First-principles data

We ran rev-vdW-DF2 on OF2 (Pnma) and found that its magnetization M is 0.0 Bohr magnetons per atom.

We ran DFT (r2SCAN) on half-Heusler HfPtSn and found that its magnetization M is 0.0 Bohr magnetons per atom.

We ran r2SCAN+rVV10 on Ba4P2O (I4mm) and found that its magnetization M is 0.0 Bohr magnetons per atom.

When RhPt3Al3Ge (R3) is calculated with DFT-PBE, the magnetization M is 0.0 Bohr magnetons per atom.

We ran DFT (r2SCAN) on Sc2Co (I4/mcm) and found that its magnetization M is 0.0 Bohr magnetons per atom.

We ran DFT-PBE on KTe (P6_3/mmc) and found that its magnetization M is 0.0 Bohr magnetons per atom.

When ThCoC (P4_2/mmc) is calculated with DFT (r2SCAN), the magnetization M is 0.0 Bohr magnetons per atom.

When Mg2PdAs (Fm-3m) is calculated with DFT (r2SCAN), the magnetization M is 0.0 Bohr magnetons per atom.

We ran DFT (r2SCAN) on CsIn3 (I-4m2) and found that its magnetization M is 0.0 Bohr magnetons per atom.

When Nb2B2C (P63/mmc) is calculated with r2SCAN+rVV10, the magnetization M is 0.0 Bohr magnetons per atom.

We ran DFT (r2SCAN) on SrInAsO (P3m1) and found that its magnetization M is 0.0 Bohr magnetons per atom.

When NaAu2Bi (Fm-3m) is calculated with DFT (r2SCAN), the magnetization M is 0.0 Bohr magnetons per atom.

We ran DFT (r2SCAN) on BiPaO4 (P4/nmm) and found that its magnetization M is 0.0 Bohr magnetons per atom.

We ran r2SCAN+rVV10 on Au6Cd7F2 (Immm) and found that its magnetization M is 0.0 Bohr magnetons per atom.

We ran r2SCAN+rVV10 on CaPbCl4 (P4/mmm) and found that its magnetization M is 0.0 Bohr magnetons per atom.

When Na4WO5 (P-1) is calculated with r2SCAN+U, the magnetization M is 0.0 Bohr magnetons per atom.

We ran DFT-PBE on CoBe12 (I4/mmm) and found that its magnetization M is 0.0 Bohr magnetons per atom.

When Rh2Pd4H (P-3m1) is calculated with DFT (r2SCAN) (remark: the magnetic order is undecided), the magnetization M is 0.5 Bohr magnetons per atom.

We ran DFT (r2SCAN) on Ti3Mo2In (P4/mmm) and found that its magnetization M is 0.0 Bohr magnetons per atom.

When LiTaS3 (R3c) is calculated with DFT (r2SCAN), the magnetization M is 0.0 Bohr magnetons per atom.

We ran r2SCAN+rVV10 on CaLaIrI (P-3m1) and found that its magnetization M is 0.0 Bohr magnetons per atom.

We ran rev-vdW-DF2 on BiSb3O6 (P1) and found that its magnetization M is 0.0 Bohr magnetons per atom.

We ran optB86b-vdW on NbTe4 (P4/mcc) and found that its magnetization M is 0.0 Bohr magnetons per atom.

We ran hybrid DFT (HSE06) on LaAg2GaS4 (I-42m) and found that its magnetization M is 0.0 Bohr magnetons per atom.